{"compound": "hexagonal Rh₆In₃B₂Sn₂", "space_group": "P6̄2m", "system": "Sn_In⁰, 26-atom cell", "method": "optB88-vdW", "DOS near EF (about ±0.4 eV) [states/eV per atom]": 0.327}
{"compound": "tetragonal Rh₈Ni(110) surface", "space_group": "I4/mmm", "system": "11.3 Å film", "method": "HSE", "calculated band-gap energy [eV]": 0.0}
{"compound": "trigonal BaMgInGa₃", "space_group": "P3m1", "method": "optB86b-vdW", "remark": "doubtful: it includes the strain energy of another functional's geometry", "mixing enthalpy with respect to P6/mmm BaMgGa₄ and P6/mmm BaMgIn₄ [meV/atom]": 23.00}
{"compound": "In2AlPSb2", "space_group": "Cm", "system": "Mg substituting for Al (next to 2 P and 2 Sb), 1 in 6", "method": "PET-MAD-S 1.6 (machine-learned potential)", "energy of substitution [eV]": -0.4}
{"compound": "cubic MnAl₁₂", "space_group": "Im3̄", "system": "Zn_Mn, 1 in 4", "method": "HSE", "energy of substitution [eV]": 0.9}
{"compound": "rhombohedral Ga₃Al₄P₇", "space_group": "R3", "system": "v_Ga⁰, 28-atom cell", "method": "GGA-PBEsol", "remark": "doubtful: the moment doesn't fit the electron count, so bands are partly filled on this k-mesh", "calculated maximum gap around the Fermi energy [eV]": 1.220, "calculated electronic gap between occupied and empty levels [eV]": 0.000}
{"compound": "tetragonal ScHfCu", "space_group": "I4mm", "method": "GGA-PBEsol", "DOS near EF (about ±0.2 eV) [states/eV per atom]": 1.339, "⟨vF⟩ [10⁵ m/s]": 2.200, "Hill-averaged shear modulus GH [GPa]": 42.52, "E_Hill [GPa]": 111.2, "C11 [GPa]": 149.8, "C12 [GPa]": 56.12}
{"compound": "orthorhombic B₄AlP₃As₂", "space_group": "Imm2", "method": "SCAN", "remark": "doubtful: it includes the strain energy of another functional's geometry", "ΔEf [eV per atom]": -0.3}
{"compound": "orthorhombic Hf₂ZrIrAu₂Al₃", "space_group": "Amm2", "system": "v_Zr⁰, 36-atom cell, from the pure elements", "method": "OFR2", "remark": "doubtful: it includes the strain energy of another functional's geometry", "energy of formation [eV]": 3.6}
{"compound": "orthorhombic Ni₂AsPO₈", "space_group": "Imm2", "method": "GGA-PBEsol", "calculated band-gap energy [eV]": 0.0}
{"compound": "tetragonal Zr₄MoGe₃", "space_group": "I4/mcm", "method": "PET-OMat-S (machine-learned potential)", "ΔEf [eV per atom]": -0.7}
{"compound": "tetragonal CrIr₈", "space_group": "I4/mmm", "method": "DFT-LDA", "DOS near EF (about ±0.4 eV) [states/eV per atom]": 0.868}
{"compound": "orthorhombic Zr₂CrTi₂Mn", "space_group": "Cmcm", "method": "HISS", "remark": "doubtful: it relaxed to a cell whose proportions differ from the given one's by over 8%", "calculated band-gap energy [eV]": 0.0}
{"compound": "ScIn3S6", "space_group": "P21/m", "method": "HSE", "smallest interatomic separation [Å]": 2.512}
{"compound": "orthorhombic ZrMoSi₄C₆", "space_group": "Pmm2", "system": "v_Zr⁰, 48-atom cell", "method": "GGA-PBEsol", "DOS near EF (about ±0.4 eV) [states/eV per atom]": 0.195}
{"compound": "cubic La₃LuAl₄O₁₂", "space_group": "Im3̄m", "method": "r2SCAN+rVV10", "remark": "doubtful: it includes the strain energy of another functional's geometry", "ΔEf [eV per atom]": -3.7}